Simulation summary

Formula & Symmetry & System & Theory & Direction-averaged κ$_L$ for 50 nm grains at 300 K from the phonon BTE with an MLIP [W/(m·K)] \\
\hline
PbCu$_6$O$_8$ & Fm$\bar{3}$m, No. 225 & temperature: 300, grain: 50 & Boltzmann equation in PET-OMat, on a structure that the potential relaxed and DFT didn't & 4.65 \\
Bi2Se3 & R-3m & temperature: 300, grain: 50 & Boltzmann equation in PET-MAD, on a structure that the potential relaxed and DFT didn't & 1.18 \\
Y$_2$Pt$_2$O$_5$ & P4$_2$/m, No. 84 & temperature: 300, grain: 50 & Boltzmann equation in PET-MAD, on a structure that the potential relaxed and DFT didn't & 3.53 \\
KCuO2 & Cmcm & temperature: 300, grain: 50 & Boltzmann equation in PET-MAD, on a structure that the potential relaxed and DFT didn't & 3.28 \\
CoIrSb$_6$ & C2/m, No. 12 & temperature: 300, grain: 50 & Boltzmann equation in PET-MAD, on a structure that the potential relaxed and DFT didn't & 3.35 \\
ZnNiAu6O12 & R-3m & temperature: 300, grain: 50 & Boltzmann equation in PET-MAD, on a structure that the potential relaxed and DFT didn't & 5.54 \\
LiScSn & F$\bar{4}$3m, No. 216 & temperature: 300, grain: 50 & Boltzmann equation in PET-MAD, on a structure that the potential relaxed and DFT didn't & 3.74 \\
Th2P2Te & P-3m1 & temperature: 300, grain: 50 & Boltzmann equation in PET-MAD, on a structure that the potential relaxed and DFT didn't & 2.72 \\
CaMg$_2$BiN & P4/mmm, No. 123 & temperature: 300, grain: 50 & Boltzmann equation in PET-MAD, on a structure that the potential relaxed and DFT didn't & 3.44 \\
delafossite CuInO2 & R-3m & temperature: 300, grain: 50 & Boltzmann equation in PET-MAD, on a structure that the potential relaxed and DFT didn't & 8.35 \\
YMgIn$_3$SnN$_6$ & P2$_1$, No. 4 & temperature: 300, grain: 50 & Boltzmann equation in PET-MAD, on a structure that the potential relaxed and DFT didn't & 7.36 \\
CuVO$_2$ & R$\bar{3}$m, No. 166 & temperature: 300, grain: 50 & Boltzmann equation in PET-OMat, on a structure that the potential relaxed and DFT didn't & 10.36 \\
CdAs2 & I4122 & temperature: 300, grain: 50 & Boltzmann equation in PET-MAD, on a structure that the potential relaxed and DFT didn't & 1.68 \\
HfW24O50 & P3 & temperature: 300, grain: 50 & Boltzmann equation in PET-MAD, on a structure that the potential relaxed and DFT didn't & 3.96 \\
In$_{15}$As$_{13}$S$_3$ & R3m, No. 160 & temperature: 300, grain: 50 & Boltzmann equation in PET-MAD, on a structure that the potential relaxed and DFT didn't & 1.81 \\
IrVO$_4$ & Imma, No. 74 & temperature: 300, grain: 50 & Boltzmann equation in PET-MAD, on a structure that the potential relaxed and DFT didn't & 3.17 \\
UVB$_2$O$_6$ & R$\bar{3}$, No. 148 & temperature: 300, grain: 50 & Boltzmann equation in PET-OMat, on a structure that the potential relaxed and DFT didn't & 3.90 \\
CdAu$_2$O$_4$ & I4$_1$/a, No. 88 & temperature: 300, grain: 50 & Boltzmann equation in PET-MAD, on a structure that the potential relaxed and DFT didn't & 3.86 \\
LuVO$_4$ (lutetium orthovanadate) & I4$_1$/amd, No. 141 & temperature: 300, grain: 50 & Boltzmann equation in PET-MAD, on a structure that the potential relaxed and DFT didn't & 4.16 \\